VZr2Hf3N6 (P3m1) / PBEsol / elastic constant C33: 559.6 GPa / elastic constant C44: 107.5 GPa / ν_VRH: 0.273 / longitudinal acoustic velocity (polycrystalline average): 6.641 km s⁻¹ / v_t (polycrystal): 3.709 km s⁻¹ / θ_D^el: 551.7 K
Ru12LaB6 (R-3m) / r2SCAN / elastic constant C33: 402.9 GPa / elastic constant C44: 111.1 GPa / ν_VRH: 0.316 / longitudinal acoustic velocity (polycrystalline average): 6.391 km s⁻¹ / v_t (polycrystal): 3.313 km s⁻¹ / θ_D^el: 475.9 K
InRb2H5 (P4/mmm), on the lattice of K2InH5 / PBEsol / elastic constant C33: 73.15 GPa / elastic constant C44: 19.68 GPa / ν_VRH: 0.245 / longitudinal acoustic velocity (polycrystalline average): 3.585 km s⁻¹ / v_t (polycrystal): 2.082 km s⁻¹ / θ_D^el: 266.5 K
YZn2Al (P63/mmc), on the lattice of YPd2Al / r2SCAN / elastic constant C33: 102.7 GPa / elastic constant C44: 61.66 GPa / ν_VRH: 0.250 / longitudinal acoustic velocity (polycrystalline average): 5.146 km s⁻¹ / v_t (polycrystal): 2.972 km s⁻¹ / θ_D^el: 370.1 K
Zr6SiAs2 (P-62m) / r2SCAN / elastic constant C33: 218.5 GPa / elastic constant C44: 83.96 GPa / ν_VRH: 0.261 / longitudinal acoustic velocity (polycrystalline average): 5.901 km s⁻¹ / v_t (polycrystal): 3.354 km s⁻¹ / θ_D^el: 410.0 K
Hf3Zr2WN6 (P3m1) / r2SCAN / elastic constant C33: 517.8 GPa / elastic constant C44: 115.8 GPa / ν_VRH: 0.274 / longitudinal acoustic velocity (polycrystalline average): 6.330 km s⁻¹ / v_t (polycrystal): 3.531 km s⁻¹ / θ_D^el: 518.9 K
zirconium tin carbide MAX phase / PBEsol / elastic constant C33: 253.9 GPa / elastic constant C44: 97.90 GPa / ν_VRH: 0.234 / longitudinal acoustic velocity (polycrystalline average): 5.939 km s⁻¹ / v_t (polycrystal): 3.498 km s⁻¹ / θ_D^el: 443.8 K
Zn2Ni4RhCoC2 (I4/mmm) / HSE06 / elastic constant C33: 495.9 GPa / elastic constant C44: 83.25 GPa / ν_VRH: 0.316 / longitudinal acoustic velocity (polycrystalline average): 6.372 km s⁻¹ / v_t (polycrystal): 3.307 km s⁻¹ / θ_D^el: 499.9 K
PdTi6Se2 (P-62m) / PBEsol / elastic constant C33: 214.8 GPa / elastic constant C44: 72.87 GPa / ν_VRH: 0.297 / longitudinal acoustic velocity (polycrystalline average): 6.066 km s⁻¹ / v_t (polycrystal): 3.261 km s⁻¹ / θ_D^el: 432.1 K
Ga6Ba5 (P-6m2) / PBEsol / elastic constant C33: 62.19 GPa / elastic constant C44: 14.85 GPa / ν_VRH: 0.244 / longitudinal acoustic velocity (polycrystalline average): 3.170 km s⁻¹ / v_t (polycrystal): 1.844 km s⁻¹ / θ_D^el: 197.8 K
PtRu3Hf8 (P4/mmm) / PBEsol / elastic constant C33: 214.3 GPa / elastic constant C44: 80.95 GPa / ν_VRH: 0.302 / longitudinal acoustic velocity (polycrystalline average): 4.224 km s⁻¹ / v_t (polycrystal): 2.251 km s⁻¹ / θ_D^el: 284.7 K
LiGaSe2 (P-4m2) / PBEsol+D3(BJ) / elastic constant C33: 60.39 GPa / elastic constant C44: 14.10 GPa / ν_VRH: 0.343 / longitudinal acoustic velocity (polycrystalline average): 3.901 km s⁻¹ / v_t (polycrystal): 1.909 km s⁻¹ / θ_D^el: 228.3 K
InScY2N (P4/mmm) / BEEF-vdW / elastic constant C33: 170.7 GPa / elastic constant C44: 73.82 GPa / ν_VRH: 0.204 / longitudinal acoustic velocity (polycrystalline average): 5.686 km s⁻¹ / v_t (polycrystal): 3.466 km s⁻¹ / θ_D^el: 413.0 K
Pb2Zr3HfAs2 (P3m1), on the lattice of HfZr3Sb2As2 / PBEsol / elastic constant C33: 169.9 GPa / elastic constant C44: 109.2 GPa / ν_VRH: 0.366
ordered Cr2Al0.5Ga0.5 (P4/nmm) / PBEsol / elastic constant C33: 301.9 GPa / elastic constant C44: 96.04 GPa / ν_VRH: 0.281 / longitudinal acoustic velocity (polycrystalline average): 7.063 km s⁻¹ / v_t (polycrystal): 3.901 km s⁻¹ / θ_D^el: 563.0 K
MoHf4S8Te2 (P3m1) / rVV10 / elastic constant C33: 45.20 GPa / elastic constant C44: 10.89 GPa / ν_VRH: 0.241
YFeIrSi2 (I-4m2) / PBEsol / elastic constant C33: 280.7 GPa / elastic constant C44: 103.5 GPa / ν_VRH: 0.256 / longitudinal acoustic velocity (polycrystalline average): 6.006 km s⁻¹ / v_t (polycrystal): 3.438 km s⁻¹ / θ_D^el: 457.1 K
Rb2K2ZnBi2 (R-3m) / r2SCAN / elastic constant C33: 31.01 GPa / elastic constant C44: 2.97 GPa / ν_VRH: 0.296 / longitudinal acoustic velocity (polycrystalline average): 2.278 km s⁻¹ / v_t (polycrystal): 1.226 km s⁻¹ / θ_D^el: 113.2 K
Zr4SSe6Te (P3m1) / r²SCAN+D3(BJ) / elastic constant C33: 38.18 GPa / elastic constant C44: 11.00 GPa / ν_VRH: 0.221
Ni4Re (I4/m) / HSE06 / elastic constant C33: 384.7 GPa / elastic constant C44: 179.5 GPa / ν_VRH: 0.294 / longitudinal acoustic velocity (polycrystalline average): 5.916 km s⁻¹ / v_t (polycrystal): 3.193 km s⁻¹ / θ_D^el: 476.2 K
Ni2PtGe4 (R-3m) / HSE06 / elastic constant C33: 285.5 GPa / elastic constant C44: 59.11 GPa / ν_VRH: 0.338 / longitudinal acoustic velocity (polycrystalline average): 4.741 km s⁻¹ / v_t (polycrystal): 2.344 km s⁻¹ / θ_D^el: 316.6 K
Hf5C4O (R-3m) / r2SCAN / elastic constant C33: 429.1 GPa / elastic constant C44: 152.3 GPa / ν_VRH: 0.214 / longitudinal acoustic velocity (polycrystalline average): 5.945 km s⁻¹ / v_t (polycrystal): 3.587 km s⁻¹ / θ_D^el: 510.0 K
Al4InAsSb4 (I-4), at 1 GPa / HSE06 / elastic constant C33: 91.60 GPa / elastic constant C44: 41.84 GPa / ν_VRH: 0.274 / longitudinal acoustic velocity (polycrystalline average): 4.781 km s⁻¹ / v_t (polycrystal): 2.668 km s⁻¹ / θ_D^el: 290.0 K
Ti2Si (I4/mcm), on the lattice of Ti2Ge / PBEsol / elastic constant C33: 239.7 GPa / elastic constant C44: 116.0 GPa / ν_VRH: 0.201 / longitudinal acoustic velocity (polycrystalline average): 7.558 km s⁻¹ / v_t (polycrystal): 4.626 km s⁻¹ / θ_D^el: 606.1 K
InAl5As4Bi2 (P3m1) / SOGGA / elastic constant C33: 101.2 GPa / elastic constant C44: 13.81 GPa / ν_VRH: 0.357 / longitudinal acoustic velocity (polycrystalline average): 3.996 km s⁻¹ / v_t (polycrystal): 1.887 km s⁻¹ / θ_D^el: 212.9 K
Re5Ta4Ti (P4/mmm), on the lattice of TiTa4Mn5 / PBEsol / elastic constant C33: 801.6 GPa / elastic constant C44: 200.7 GPa / ν_VRH: 0.316 / longitudinal acoustic velocity (polycrystalline average): 6.122 km s⁻¹ / v_t (polycrystal): 3.178 km s⁻¹ / θ_D^el: 443.1 K
PdPt9Mg2 (P4/mmm) / HSE06 / elastic constant C33: 300.2 GPa / elastic constant C44: 94.38 GPa / ν_VRH: 0.343 / longitudinal acoustic velocity (polycrystalline average): 4.302 km s⁻¹ / v_t (polycrystal): 2.103 km s⁻¹ / θ_D^el: 285.1 K
Sc5SeO4 (R-3m) / r2SCAN / elastic constant C33: 249.8 GPa / elastic constant C44: 97.76 GPa / ν_VRH: 0.259 / longitudinal acoustic velocity (polycrystalline average): 7.521 km s⁻¹ / v_t (polycrystal): 4.287 km s⁻¹ / θ_D^el: 609.0 K
wurtzite Si0.5Ge0.5 / r2SCAN / elastic constant C33: 208.0 GPa / elastic constant C44: 50.71 GPa / ν_VRH: 0.196 / empirical-model Hv: 9.645 GPa / longitudinal acoustic velocity (polycrystalline average): 6.561 km s⁻¹ / v_t (polycrystal): 4.033 km s⁻¹
Ir2LaAsSi (I4mm) / PBEsol / elastic constant C33: 231.1 GPa / elastic constant C44: 91.11 GPa / ν_VRH: 0.253 / longitudinal acoustic velocity (polycrystalline average): 4.912 km s⁻¹ / v_t (polycrystal): 2.823 km s⁻¹ / θ_D^el: 359.0 K
CoLiNa2H6 (P-3m1) / r2SCAN / elastic constant C33: 73.79 GPa / elastic constant C44: 6.91 GPa / ν_VRH: 0.210 / longitudinal acoustic velocity (polycrystalline average): 4.879 km s⁻¹ / v_t (polycrystal): 2.955 km s⁻¹ / θ_D^el: 444.9 K
Ca2OF2 (P-3m1) / r2SCAN / elastic constant C33: 118.9 GPa / elastic constant C44: 63.09 GPa / ν_VRH: 0.295 / longitudinal acoustic velocity (polycrystalline average): 6.859 km s⁻¹ / v_t (polycrystal): 3.696 km s⁻¹ / θ_D^el: 514.6 K